Mg₂GaCr₃S₈ [R3̄m] (evaluated at temperature T = 300 K) was studied in DFT (r2SCAN), where its 3rd-order/2nd-order force ratio in percent for thermal displacements with classical statistics equals 17, its percentage contribution of four-phonon processes to the scattering of heat-carrying phonons equals 5 and its percentage of κ_lat carried by phonon coherences equals 3.
vanadyl selenite [P2₁/c] (evaluated at temperature T = 600 K) was studied in r2SCAN+U, where its 3rd-order/2nd-order force ratio in percent for thermal displacements with classical statistics equals 21, its percentage contribution of four-phonon processes to the scattering of heat-carrying phonons equals 23 and its percentage of κ_lat carried by phonon coherences equals 28.
Within DFT (r2SCAN), NdAlO3 [R-3c] (at 600 K) is found to have a 3rd-order/2nd-order force ratio in percent for thermal displacements with classical statistics of 16, a percentage contribution of four-phonon processes to the scattering of heat-carrying phonons of 16 and a percentage of κ_lat carried by phonon coherences of 20.
Within DFT (r2SCAN), η-manganese(II) nitride (evaluated at temperature T = 300 K) is found to have a 3rd-order/2nd-order force ratio in percent for thermal displacements with classical statistics of 17, a percentage contribution of four-phonon processes to the scattering of heat-carrying phonons of 12 and a percentage of κ_lat carried by phonon coherences of 1.